Computed values

optB88-vdW run on cubic Co1 O4 Ti2 (space group Fd-3m, cubic), on the lattice of CoCr2O4 finished: density of states within about 0.4 eV of the Fermi energy = 0.673 states/eV per atom, spin polarization near EF = -58.71 %, maximum local spin moment = 2.089 μ_B
PBE+D3(BJ) run on trigonal S2 Se2 V1 W1 (space group P-3m1, trigonal) finished: density of states within about 0.4 eV of the Fermi energy = 0.251 states/eV per atom, spin polarization near EF = -13.58 %, maximum local spin moment = 0.781 μ_B
r2SCAN meta-GGA run on orthorhombic Cd7 S4 Se4 Sn1 (space group Cmmm, orthorhombic) finished: density of states within about 0.4 eV of the Fermi energy = 0.094 states/eV per atom
DFT-LDA run on monoclinic Cr1 Mo3 N4 (space group C2/m, monoclinic), at 10 GPa finished: density of states within about 0.4 eV of the Fermi energy = 0.540 states/eV per atom, maximum local spin moment = 0.595 μ_B
r²SCAN+D3(BJ) run on WTe2 (space group Pmn21), -3.6% biaxial strain in the (001) plane, other dimensions held finished: density of states within about 0.4 eV of the Fermi energy = 0.208 states/eV per atom, ΔE vs. the undeformed cell = 45.42 meV atom⁻¹, avg. in-plane stress (+ = tension) = -8.342 GPa
DFT (PBEsol) run on trigonal Nb1 O4 W1 (space group P-3m1, trigonal) (remark: doubtful) finished: density of states within about 0.4 eV of the Fermi energy = 0.310 states/eV per atom
DFT (PBE) run on CrFeCuGa (space group P4mm), at 8 GPa finished: density of states within about 0.4 eV of the Fermi energy = 0.801 states/eV per atom, maximum local spin moment = 2.932 μ_B
DFT (PBEsol) run on tetragonal Co1 Hf1 Ni1 Si2 (space group P4/nmm, tetragonal) finished: density of states within about 0.4 eV of the Fermi energy = 0.557 states/eV per atom
r²SCAN+rVV10 run on orthorhombic Co5 Rh2 Ru2 Ta3 (space group Pmm2, orthorhombic), -1.5% biaxial strain in the (001) plane finished: density of states within about 0.4 eV of the Fermi energy = 0.844 states/eV per atom
DFT (PBE) run on VO2(B), +3.6% shear strain between [010] and [001] finished: density of states within about 0.4 eV of the Fermi energy = 0.384 states/eV per atom, spin polarization near EF = 95.17 %, maximum local spin moment = 1.269 μ_B
DFT (PBEsol) run on SnSi5 (space group P-3m1), on the lattice of GeSi5 finished: density of states within about 0.4 eV of the Fermi energy = 0.110 states/eV per atom
DFT (PBE) run on monoclinic Ge1 P8 Si1 Sn4 (space group Pm, monoclinic) finished: density of states within about 0.4 eV of the Fermi energy = 0.209 states/eV per atom
PBE+D3(BJ) run on PdS2 (space group Pbca) (remark: doubtful) finished: density of states within about 0.4 eV of the Fermi energy = 0.203 states/eV per atom
LAK run on orthorhombic Se4 Ta1 W1 (space group Pmmn, orthorhombic), +2% uniaxial strain along [001] (remark: doubtful) finished: density of states within about 0.4 eV of the Fermi energy = 0.406 states/eV per atom
PW91 run on monoclinic C1 N2 Ti2 V1 (space group C2/m, monoclinic), -1.5% biaxial strain in the (100) plane, other dimensions held finished: density of states within about 0.4 eV of the Fermi energy = 0.425 states/eV per atom
SCAN run on monoclinic Ge2 Mo1 Si6 W3 (space group C2/m, monoclinic), -3% biaxial strain in the (100) plane finished: density of states within about 0.4 eV of the Fermi energy = 0.125 states/eV per atom
vdW-DF2 run on monoclinic Nb1 S7 Se1 W3 (space group Pm, monoclinic), +0.75% uniaxial strain along [010] (remark: doubtful) finished: density of states within about 0.4 eV of the Fermi energy = 0.235 states/eV per atom
DFT-LDA run on rhombohedral S1 Se3 Ta2 (space group R3m, rhombohedral) (remark: doubtful) finished: density of states within about 0.4 eV of the Fermi energy = 0.629 states/eV per atom
DFT-LDA run on rhombohedral Co7 Mo3 W3 (space group R3m, rhombohedral), on the lattice of Nb3Mo3Co7 finished: density of states within about 0.4 eV of the Fermi energy = 1.142 states/eV per atom, spin polarization near EF = -3.22 %, maximum local spin moment = 0.699 μ_B
DFT (PBE) run on orthorhombic C3 N5 Nb8 (space group Pmmm, orthorhombic) finished: density of states within about 0.4 eV of the Fermi energy = 0.421 states/eV per atom
rev-vdW-DF2 run on Sn2Mo2SSe7 (space group P3m1), +1.6% biaxial strain in the (11-20) plane, other dimensions held finished: density of states within about 0.4 eV of the Fermi energy = 0.381 states/eV per atom, ΔE vs. the undeformed cell = 3.036 meV atom⁻¹, avg. in-plane stress (+ = tension) = 1.240 GPa
DFT-LDA run on rhombohedral Sb (space group R-3m), started as R-3m (remark: doubtful) finished: density of states within about 0.4 eV of the Fermi energy = 0.205 states/eV per atom
DFT-LDA run on orthorhombic Al1 As6 B5 (space group Amm2, orthorhombic), at 2 GPa (remark: doubtful) finished: density of states within about 0.4 eV of the Fermi energy = 0.098 states/eV per atom
r²SCAN+rVV10 run on HfNbN2 (space group Cm) finished: density of states within about 0.4 eV of the Fermi energy = 0.321 states/eV per atom
DFT (PBEsol) run on orthorhombic O4 Ti1 V1 (space group Pmn21, orthorhombic), +0.5% biaxial strain in the (001) plane finished: density of states within about 0.4 eV of the Fermi energy = 0.352 states/eV per atom, spin polarization near EF = 87.23 %, maximum local spin moment = 0.767 μ_B, ΔE vs. the undeformed cell = 0.469 meV atom⁻¹, avg. in-plane stress (+ = tension) = 1.618 GPa
DFT-LDA run on trigonal Mo1 Re1 Sn2 Te8 (space group P3m1, trigonal) finished: density of states within about 0.4 eV of the Fermi energy = 0.551 states/eV per atom
LAK run on hexagonal C2 Nb1 Ta1 (space group P-6, hexagonal), -2.4% biaxial strain in the (0001) plane, other dimensions held finished: density of states within about 0.4 eV of the Fermi energy = 0.397 states/eV per atom
DFT-LDA run on orthorhombic As2 B1 Sc1 (space group Amm2, orthorhombic) finished: density of states within about 0.4 eV of the Fermi energy = 0.254 states/eV per atom
revPBE run on hexagonal Fe4 Nb1 Sc1 (space group P-6m2, hexagonal), at 5 GPa finished: density of states within about 0.4 eV of the Fermi energy = 1.018 states/eV per atom, spin polarization near EF = -3.24 %, maximum local spin moment = 1.736 μ_B
r²SCAN+SOC run on tetragonal H4 In1 Th2 (space group I4/mcm, tetragonal) finished: density of states within about 0.4 eV of the Fermi energy = 0.241 states/eV per atom
DFT (PBE) run on monoclinic As2 Ge2 P2 Pb1 Sn1 (space group Cm, monoclinic) finished: density of states within about 0.4 eV of the Fermi energy = 0.329 states/eV per atom
LAK run on orthorhombic N3 Pb3 V1 (space group Cmcm, orthorhombic) finished: density of states within about 0.4 eV of the Fermi energy = 0.250 states/eV per atom